A pair made of substitutional F on the O site and a Hf vacancy in ferroelectric orthorhombic hafnium dioxide was studied in DFT (r2SCAN) (remark: F_O–v_Hf(-5) may not be converged; F_O–v_Hf can rearrange into a lower defect), where its metastable (4-/5-) CTL above the VBM equals 5.17 eV.
Cl on O's site in monoclinic ZrO2 (space group P21/c) was studied in DFT (r2SCAN) (remark: the host may rearrange around Cl_O(+3)), where its metastable (3+/2+) CTL above the VBM equals -0.15 eV.